Simulation summary

Task: estimate the vdW-DF3-opt1 result for LaAu$_5$ (P6/mmm, #191).
Answer: volume 20.8 Å³/atom

Task: estimate the DFT (r2SCAN) result for KN3 (R-3m).
Answer: electron band mass 1.05 m0

Task: estimate the optB88-vdW result for HfSeH$_2$ (R-3m, #166) (remark: without LO-TO splitting).
Answer: highest-frequency Γ mode without LO–TO splitting 1327 1/cm

Task: estimate the MACE-MPA-0 (machine-learned potential) result for MgAg$_4$Zn$_2$Ga (P4/mmm, #123) (remark: doubtful: it relaxed to a cell whose proportions differ from the given one's by over 8%).
Answer: C$_{44}$ 36.63 GPa, Poisson's ratio (Voigt–Reuss–Hill average) 0.398, longitudinal sound velocity v$_l$ (polycrystalline) 3.476 km s⁻¹, transverse elastic wave velocity in the polycrystal 1.431 km s⁻¹ and elastic Debye temperature θ$_D$ 187.8 K

Task: estimate the DFT-PBEsol result for MgSnZn$_3$O$_5$ (Imm2, #44).
Answer: density of states within about 0.2 eV of the Fermi energy 0.039 states/eV per atom

Task: estimate the DFT (r2SCAN) result for Ni$_2$BiPO$_7$ (Cm, #8) (on the lattice of Ni2VPO7).
Answer: maximum local spin moment 1.676 Bohr magnetons

Task: estimate the SevenNet-l3i5 (machine-learned potential) result for CsZnGaF6 (P312) (remark: without LO-TO splitting).
Answer: highest-frequency Γ mode without LO–TO splitting 473 1/cm

Q: What does PET-OMat-S (machine-learned potential) give for Cu$_2$Ag$_2$Zn (I4/mmm, #139)?
A: The formation energy is 0.00 eV per atom.

Task: estimate the LC-ωPBE+SOC result for RbMg$_4$Sb$_3$ (P4/mmm, #123) (at 4 GPa) (remark: without LO-TO splitting).
Answer: highest-frequency Γ mode without LO–TO splitting 316 1/cm

Q: What does hybrid DFT (HSE06) give for Sr$_3$Ca$_3$As$_4$P$_2$ (P-62m, #189)?
A: The volume is 27.9 Å³/atom.

Q: What does N12 give for AlRh$_2$Ni (P4/mmm, #123)?
A: The volume is 12.6 Å³/atom.

Q: What does DFT-PBEsol give for hexacelsian (barium aluminosilicate) (P-3, #147) (remark: without LO-TO splitting)?
A: The highest-frequency Γ mode without LO–TO splitting is 1158 1/cm.